model SiOCH (amorphous SiO2, methylated, Si-CH3: 2.8/nm², OH: 1.4/nm²) after the step MoOF4 + O-H* → O-MoOF3* + HF, reaction MoOF3* + H2 → MoHOF2* + HF, at a gas pressure of 10 Pa, in a 1.45 nm² simulation cell | transition-state theory on r2SCAN+rVV10 (remark: not checked against measurements; one patch of a glass that a learned potential made; the reference surface relaxed to a lower form; the slab may have a lower form) | log10 of the net rate per site in s⁻¹, ignoring competing reactions (150 °C) -15.0 | log10 of the net rate per site in s⁻¹, ignoring competing reactions (250 °C) -11.6 | log10 of the net rate per site in s⁻¹, ignoring competing reactions (350 °C) -9.4 | log10 of the net rate per site in s⁻¹, ignoring competing reactions (450 °C) -7.7
(0001) surface of β-Si3N4 with 6.0 OH and 6.0 NH groups per square nanometre, reaction O-H* + MoF6 → O-MoF5* + HF, at a gas pressure of 10 Pa, in a 1.50 nm² simulation cell | transition-state theory on HSE06-D3(BJ)//r2SCAN+rVV10 (remark: r2SCAN+rVV10 missed its lab check on sticking probabilities; includes a surface proton's move; the slab has a lower form) | log10 of the net rate per site in s⁻¹, ignoring competing reactions (150 °C) -6.1 | log10 of the net rate per site in s⁻¹, ignoring competing reactions (250 °C) -4.9 | log10 of the net rate per site in s⁻¹, ignoring competing reactions (350 °C) -4.1 | log10 of the net rate per site in s⁻¹, ignoring competing reactions (450 °C) -3.5